isolated Zn adatom on TiN(111) with F adsorbed at full coverage on the would-be N sites of the next layer; r²SCAN+rVV10 (remark: an idealized termination); shortest adatom–F bond length at the global-minimum site 3.43 Å; height above the topmost atom of the clean surface at the most stable adsorption site 2.97 Å; Bader charge at the most stable site 0.04 e; magnitude of the Hirshfeld atomic spin population N↑ − N↓ of the adatom at the minimum-energy site 0.00 Bohr magnetons